DFT results

[DFT-r2SCAN] Co2Pt2Ni5 in C2/m: bulk modulus = 221 GPa
[vdW-DF3-opt2] Mo₂TaS₆ in #8, sheet, 1 layer: work function = 6.04 eV